Calculated properties

Crystal & Space group & Functional & Lattice constant a [Å] & Density [g/cm³] & Mean distance to the nearest neighbour [Å] & Shortest distance from C to its first shell of neighbours [Å] & Longest distance from C to its first shell of neighbours [Å] & lab value \\
\hline
cubic Ti2C & Fd-3m & r2SCAN meta-GGA & 8.628 & 4.457 & 2.105 & 2.105 & 2.105 & a = 8.6 Å (ordered carbon vacancies, 33 at.% C) \\